Calculated properties

1. rhombohedral TiSiC2 (R3m): r2SCAN meta-GGA formation energy per atom -0.21 eV atom⁻¹
2. Mo2CSi (P-6m2): PET-OMAD-S (machine-learned potential) formation energy per atom -0.24 eV atom⁻¹
3. rhombohedral Li-In compound Li3In2 (R-3m): r2SCAN meta-GGA electron-phonon resistivity at 300 K 12.0 μΩ cm
4. trigonal TaWC (tantalum tungsten carbide) (P3m1): DFT (PBE) DOS within ~0.2 eV of EF 0.326 states/eV per atom, mean Fermi speed 6.757 10⁵ m/s
5. tetragonal RbN3 (rubidium nitride) (P4/mmm), at 8 GPa: r2SCAN meta-GGA relative volume change -19.93 %
6. GaBAs2 (R3m): HSE06 hybrid DFT calculated energy band gap 0.94 eV
7. cubic ZnTe, (001) biaxial strain, ε = -0.5%: DFT-LDA orientationally averaged effective hole mass (harmonic average) 0.182 m_0, energy relative to the unstrained structure 0.316 meV/atom, direction-averaged in-plane stress σip (positive for tension) -0.369 GPa; vs measured: unstrained ZnTe (zincblende, F-43m): hole mass = 0.65 m_e
8. cubic CdTe: DFT-LDA calculated lowest direct bandgap 0.614 eV; vs measured: band gap = 1.5 eV (zinc blende)